Computed values

## Ir1 Ru5 (P6̄2m)
r2SCAN+rVV10 results
volumetric mass density: 14.31 g cm⁻³
formation energy with respect to competing phases: 0 meV per atom
atomisation energy per atom: 6.88 eV/atom
density of states at the Fermi level: 0.71 per eV per atom

## Sr2ZnGe2O7 (P-421m)
r2SCAN results
volumetric mass density: 4.67 g cm⁻³
formation energy with respect to competing phases: -19 meV per atom
atomisation energy per atom: 5.12 eV/atom

## Nb3 Se6 Tl2 (R32)
r2SCAN results
volumetric mass density: 7.12 g cm⁻³
formation energy with respect to competing phases: -20 meV per atom
atomisation energy per atom: 4.45 eV/atom
density of states at the Fermi level: 0.33 per eV per atom

## Bi2FeO6 (P312)
r2SCAN+U results
volumetric mass density: 8.02 g cm⁻³
density of states at the Fermi level: 0.14 per eV per atom

## O6 Sc5 (C2/m)
r2SCAN results
volumetric mass density: 4.20 g cm⁻³
formation energy with respect to competing phases: 75 meV per atom
atomisation energy per atom: 6.81 eV/atom
density of states at the Fermi level: 0.28 per eV per atom

## naquite (FeSi)
r2SCAN results
volumetric mass density: 6.36 g cm⁻³
formation energy with respect to competing phases: -18 meV per atom
atomisation energy per atom: 4.94 eV/atom
density of states at the Fermi level: 0.33 per eV per atom
expt.: density 6.1 g/cm³ (300 K)

## Br4 Cs2 Hg1 (P2₁/c)
r2SCAN results
volumetric mass density: 4.50 g cm⁻³
formation energy with respect to competing phases: -3 meV per atom
atomisation energy per atom: 2.46 eV/atom

## Th3In (Pm-3m)
r2SCAN+rVV10 results
volumetric mass density: 11.18 g cm⁻³
formation energy with respect to competing phases: -12 meV per atom
atomisation energy per atom: 5.59 eV/atom
density of states at the Fermi level: 0.95 per eV per atom

## K2 P2 S6 (Immm)
r2SCAN+rVV10 results
volumetric mass density: 2.19 g cm⁻³
formation energy with respect to competing phases: -46 meV per atom
atomisation energy per atom: 3.54 eV/atom

## In4 Se4 Sn1 (Pa3̄)
r2SCAN results
volumetric mass density: 5.52 g cm⁻³
formation energy with respect to competing phases: -9 meV per atom
atomisation energy per atom: 3.17 eV/atom

## Ba1 Bi1 Hg2 (Pnma)
r2SCAN results
volumetric mass density: 9.33 g cm⁻³
formation energy with respect to competing phases: 113 meV per atom
atomisation energy per atom: 1.80 eV/atom
density of states at the Fermi level: 0.41 per eV per atom

## Na₃OBr antiperovskite
r2SCAN results
volumetric mass density: 2.93 g cm⁻³
formation energy with respect to competing phases: -6 meV per atom
atomisation energy per atom: 3.04 eV/atom

## Ag2 Be1 S4 Sn1 (I4̄)
r2SCAN results
volumetric mass density: 4.61 g cm⁻³
formation energy with respect to competing phases: 2 meV per atom
atomisation energy per atom: 3.61 eV/atom

## O24 Ti1 V15 (P1)
r2SCAN+U results
volumetric mass density: 4.88 g cm⁻³
formation energy with respect to competing phases: 6 meV per atom

## Hg1 La3 O2 (C2/m)
r2SCAN results
volumetric mass density: 6.71 g cm⁻³
formation energy with respect to competing phases: 58 meV per atom
atomisation energy per atom: 5.18 eV/atom
density of states at the Fermi level: 0.49 per eV per atom

## Mg1 Na3 Tl4 (I4/mmm)
r2SCAN results
volumetric mass density: 7.24 g cm⁻³
formation energy with respect to competing phases: 18 meV per atom
atomisation energy per atom: 1.79 eV/atom
density of states at the Fermi level: 0.49 per eV per atom